Calculated properties

formula  case  theory  remark  result
gas-phase silylation reaction BBr3 + Si2Cl6 → BBr2SiCl3 + SiBrCl3  -  PW6B95-D3(BJ)//ωB97X-D3(BJ)  not checked against measurements  298 K activation enthalpy for the singlet channel measured from the separated-reactant asymptote 210.4 kJ/mol
(2×1) Si(001) with H termination everywhere else  band of the Ge-Si stretch of SiH3 bonded to Ge (one mode per cell) at the reacting site after the step Si2H6(g) → SiH3* + SiH3* (at neighbouring atoms of two dimers in one row (bare Si and bare Ge)), cell covering 2.4 square nanometres  r²SCAN+rVV10  not checked against measurements; the product may have lower forms; less sure, as it couples to atoms that were held  integrated IR absorption intensity per cell, polarised along the surface normal 0.0 km/mol